First-principles data

With r²SCAN+rVV10, we obtain for the band of the Si-H stretch of SiH bonded to C and two Cl (one mode per cell) at the reacting site after the step SiH2Cl2(g) → SiHCl2* + H* (at the two atoms of one dimer (bare Si and bare C)) on clean Si(001)-(2×1) surface (2.4 nm² supercell) (remark: the product may have lower forms) a mean bond length ⟨r⟩ of the stretching bonds of 1.480 angstrom and a longitudinal Cartesian force constant between the bonded atoms of 16.8 eV/Å².
Calculations on the band of the Si-O stretch of OH bonded to Si (the higher in wavenumber of 2 such; one mode per cell) on α-quartz SiO2(0001) with 9.7 geminal silanols per nm² (1.4 nm² supercell) with r²SCAN+rVV10 yield a mean bond length ⟨r⟩ of the stretching bonds of 1.620 angstrom, a longitudinal Cartesian force constant between the bonded atoms of 27.1 eV/Å² and a relative weight of the specified vibration in the band of 77 %.